DFT results

crystal  space group  system  method  result  lab value
Na2TeO4  No. 139  -  SevenNet-0 (machine-learned potential)  shear modulus (Hill average) 40.95 GPa; Young's modulus (Hill average) 105.1 GPa; elastic constant C11 203.0 GPa; elastic constant C12 19.94 GPa; elastic constant C13 41.88 GPa; elastic constant C33 123.7 GPa  -
Li3Y3AgCuZn  P-6  -  PET-OMat-S (machine-learned potential)  shear modulus (Hill average) 7.01 GPa; Young's modulus (Hill average) 19.93 GPa; elastic constant C11 50.11 GPa; elastic constant C12 33.04 GPa; elastic constant C13 42.56 GPa; elastic constant C33 46.64 GPa  -
Pb3CdS2Se2  R3m  -  PET-OMAD-S (machine-learned potential)  shear modulus (Hill average) 20.49 GPa; Young's modulus (Hill average) 54.73 GPa; elastic constant C11 76.71 GPa; elastic constant C12 40.44 GPa; elastic constant C13 46.57 GPa; elastic constant C33 78.77 GPa  -
HfTi3Sn2  No. 156  -  PET-MAD-S 1.6 (machine-learned potential)  shear modulus (Hill average) 57.40 GPa; Young's modulus (Hill average) 147.7 GPa; highest zone-centre vibration of the computed cell 260.0 cm⁻¹; energy relative to the P-6m2 order -37.83 meV/atom; Poisson's ratio (Hill average) 0.287; longitudinal speed of sound in a polycrystal 4.850 km/s  -
BaSrPb  No. 129  -  DFT-PBEsol  shear modulus (Hill average) 12.31 GPa; Young's modulus (Hill average) 31.22 GPa; elastic constant C11 39.51 GPa; elastic constant C12 7.37 GPa; elastic constant C13 16.77 GPa; elastic constant C33 44.00 GPa  -
CdSiO3  No. 148  on the lattice of ZnSiO3  PET-OMat-S (machine-learned potential)  shear modulus (Hill average) 88.12 GPa; Young's modulus (Hill average) 241.2 GPa; elastic constant C11 522.3 GPa; elastic constant C12 262.2 GPa; elastic constant C13 230.6 GPa; elastic constant C33 340.3 GPa  -
La2YBiO4Te2  No. 38  -  DFT-PBEsol  shear modulus (Hill average) 35.44 GPa; Young's modulus (Hill average) 92.02 GPa; Poisson's ratio (Hill average) 0.298; longitudinal speed of sound in a polycrystal 4.114 km/s; transverse speed of sound in a polycrystal 2.205 km/s  -
CdCoAl4O8  No. 216  -  PET-OMat-S (machine-learned potential)  shear modulus (Hill average) 76.32 GPa; Young's modulus (Hill average) 200.3 GPa; elastic constant C11 238.7 GPa; elastic constant C12 147.2 GPa; elastic constant C44 107.5 GPa; Poisson's ratio (Hill average) 0.312  -
Co5Al7  No. 38  -  EAM (force field)  shear modulus (Hill average) 40.10 GPa; Young's modulus (Hill average) 104.8 GPa; Poisson's ratio (Hill average) 0.307; longitudinal speed of sound in a polycrystal 5.529 km/s; transverse speed of sound in a polycrystal 2.920 km/s; elastic Debye temperature 401.1 K  -
K8NaLi3Sb4  No. 44  -  PET-MAD-S 1.6 (machine-learned potential)  shear modulus (Hill average) 10.26 GPa; Young's modulus (Hill average) 24.97 GPa; Poisson's ratio (Hill average) 0.217; longitudinal speed of sound in a polycrystal 3.384 km/s; transverse speed of sound in a polycrystal 2.034 km/s; elastic Debye temperature 204.2 K  -
GeSi5  No. 155  -  GFN1-xTB (tight binding)  shear modulus (Hill average) 43.13 GPa; Young's modulus (Hill average) 110.1 GPa; elastic constant C11 146.8 GPa; elastic constant C12 53.71 GPa; elastic constant C13 42.54 GPa; elastic constant C33 166.0 GPa  -
NaIBr2  No. 166  -  PET-OMat-S (machine-learned potential)  shear modulus (Hill average) 2.62 GPa; Young's modulus (Hill average) 7.30 GPa; elastic constant C11 11.58 GPa; elastic constant C12 6.70 GPa; elastic constant C13 10.37 GPa; elastic constant C33 45.81 GPa  -
Na2BrI  R-3m  -  SevenNet-l3i5 (machine-learned potential)  shear modulus (Hill average) 8.25 GPa; Young's modulus (Hill average) 21.24 GPa; energy relative to the Imma structure -6.34 meV/atom; Poisson's ratio (Hill average) 0.286; longitudinal speed of sound in a polycrystal 2.865 km/s; transverse speed of sound in a polycrystal 1.567 km/s  -
SrPdPb3  No. 107  -  DFT-PBEsol  shear modulus (Hill average) 5.47 GPa; Young's modulus (Hill average) 15.88 GPa; elastic constant C11 58.58 GPa; elastic constant C12 51.62 GPa; elastic constant C13 50.24 GPa; elastic constant C33 66.50 GPa  -
Co  No. 166  -  PET-OMat-S (machine-learned potential)  shear modulus (Hill average) 94.28 GPa; Young's modulus (Hill average) 236.5 GPa; elastic constant C11 296.7 GPa; elastic constant C12 108.8 GPa; elastic constant C13 73.47 GPa; elastic constant C33 340.1 GPa  Co (P63/mmc): shear modulus = 76.3 GPa, Young's modulus = 207 GPa (298 K)
K5AgAs2  No. 166  on the lattice of Rb5AgAs2  DFT-PBEsol  shear modulus (Hill average) 4.91 GPa; Young's modulus (Hill average) 12.87 GPa; elastic constant C11 20.11 GPa; elastic constant C12 10.36 GPa; elastic constant C13 2.09 GPa  -
CrB3  No. 166  on the lattice of MoB3  SevenNet-0 (machine-learned potential)  shear modulus (Hill average) 66.10 GPa; Young's modulus (Hill average) 156.9 GPa; elastic constant C11 322.2 GPa; elastic constant C12 131.5 GPa; elastic constant C13 12.60 GPa; elastic constant C33 63.47 GPa  -
Li5PSe  No. 123  -  PET-OMat-S (machine-learned potential)  shear modulus (Hill average) 34.01 GPa; Young's modulus (Hill average) 79.54 GPa; elastic constant C11 100.4 GPa; elastic constant C12 -2.48 GPa; elastic constant C13 26.39 GPa; elastic constant C33 60.54 GPa  -
AgCuHgPbS4  I-4  -  PET-OMAD-S (machine-learned potential)  shear modulus (Hill average) 15.91 GPa; Young's modulus (Hill average) 43.86 GPa; elastic constant C11 73.33 GPa; elastic constant C12 55.22 GPa; elastic constant C13 54.38 GPa; elastic constant C33 68.63 GPa  -
SrCu3InS4  Ama2  -  PET-OMat-S (machine-learned potential)  shear modulus (Hill average) 22.30 GPa; Young's modulus (Hill average) 59.30 GPa; Poisson's ratio (Hill average) 0.330; longitudinal speed of sound in a polycrystal 4.328 km/s; transverse speed of sound in a polycrystal 2.182 km/s; elastic Debye temperature 266.0 K  -
RuGe2  No. 123  -  MACE-MPA-0 (machine-learned potential)  shear modulus (Hill average) 48.62 GPa; Young's modulus (Hill average) 131.3 GPa; elastic constant C11 231.3 GPa; elastic constant C12 89.70 GPa; elastic constant C13 95.37 GPa; elastic constant C33 309.7 GPa  -
In2ScAl5N8  No. 8  -  PET-OMAD-S (machine-learned potential)  shear modulus (Hill average) 79.42 GPa; Young's modulus (Hill average) 206.0 GPa; Poisson's ratio (Hill average) 0.297; longitudinal speed of sound in a polycrystal 7.820 km/s; transverse speed of sound in a polycrystal 4.205 km/s; elastic Debye temperature 609.7 K  -
RuSb4  No. 20  -  DFT (LDA)  shear modulus (Hill average) 52.18 GPa; Young's modulus (Hill average) 132.5 GPa; Poisson's ratio (Hill average) 0.269; longitudinal speed of sound in a polycrystal 4.551 km/s; transverse speed of sound in a polycrystal 2.557 km/s  -
Zn3Hg4STe6  No. 160  -  Stillinger-Weber (force field)  shear modulus (Hill average) 16.32 GPa; Young's modulus (Hill average) 43.99 GPa; elastic constant C11 69.57 GPa; elastic constant C12 37.28 GPa; elastic constant C13 35.34 GPa; elastic constant C33 78.19 GPa  -
In2Ga4AlSb7  No. 160  -  PET-MAD-S 1.6 (machine-learned potential)  shear modulus (Hill average) 24.84 GPa; Young's modulus (Hill average) 63.14 GPa; elastic constant C11 83.00 GPa; elastic constant C12 28.47 GPa; elastic constant C13 24.42 GPa; elastic constant C33 92.54 GPa  -
Y4CoIrPd  P2/m  -  SevenNet-l3i5 (machine-learned potential)  shear modulus (Hill average) 19.87 GPa; Young's modulus (Hill average) 54.79 GPa; Poisson's ratio (Hill average) 0.379; longitudinal speed of sound in a polycrystal 3.737 km/s; transverse speed of sound in a polycrystal 1.649 km/s; elastic Debye temperature 194.4 K  -
CaSnS3  No. 63  -  PET-MAD-S 1.6 (machine-learned potential)  shear modulus (Hill average) 34.23 GPa; Young's modulus (Hill average) 87.54 GPa; Poisson's ratio (Hill average) 0.279; longitudinal speed of sound in a polycrystal 5.353 km/s; transverse speed of sound in a polycrystal 2.964 km/s; elastic Debye temperature 352.3 K  -
V3Mo13  No. 38  -  PET-MAD-S 1.6 (machine-learned potential)  shear modulus (Hill average) 95.90 GPa; Young's modulus (Hill average) 244.5 GPa; Poisson's ratio (Hill average) 0.275; longitudinal speed of sound in a polycrystal 5.686 km/s; transverse speed of sound in a polycrystal 3.170 km/s; elastic Debye temperature 423.9 K  -
ZnSiSbP  No. 24  on the lattice of ZnSiSbAs  MACE-MPA-0 (machine-learned potential)  shear modulus (Hill average) 24.59 GPa; Young's modulus (Hill average) 62.54 GPa; Poisson's ratio (Hill average) 0.272; longitudinal speed of sound in a polycrystal 4.397 km/s; transverse speed of sound in a polycrystal 2.462 km/s; elastic Debye temperature 278.3 K  -
SnPtO4  No. 65  -  SevenNet-l3i5 (machine-learned potential)  shear modulus (Hill average) 84.01 GPa; Young's modulus (Hill average) 221.0 GPa; Poisson's ratio (Hill average) 0.315; longitudinal speed of sound in a polycrystal 5.985 km/s; transverse speed of sound in a polycrystal 3.109 km/s; elastic Debye temperature 452.1 K  -
Ga4Al2P3As3  Pm  -  PET-OMat-S (machine-learned potential)  shear modulus (Hill average) 42.92 GPa; Young's modulus (Hill average) 106.6 GPa; Poisson's ratio (Hill average) 0.242; Vickers hardness (empirical estimate) 6.480 GPa; longitudinal speed of sound in a polycrystal 5.584 km/s; transverse speed of sound in a polycrystal 3.256 km/s  -
Pd5AuBi  No. 123  -  PET-MAD-S 1.6 (machine-learned potential)  shear modulus (Hill average) 38.32 GPa; Young's modulus (Hill average) 104.9 GPa; elastic constant C11 166.6 GPa; elastic constant C12 111.4 GPa; elastic constant C13 119.0 GPa; elastic constant C33 170.9 GPa  -